Simulation summary

r²SCAN predicts that LaAgOSe in #129 (remark: without LO-TO splitting) has a highest Γ-point phonon frequency of 436 cm⁻¹.
HSE06 + SOC gives holes in the valence band of Cu₂BeSnTe₄ in #82 a peak relaxation-time-normalized power factor at 300 K of 5.0 ×10¹⁰ W/(m K² s), a peak relaxation-time-normalized power factor at 600 K of 17 ×10¹⁰ W/(m K² s) and a peak relaxation-time-normalized power factor at 900 K of 34 ×10¹⁰ W/(m K² s).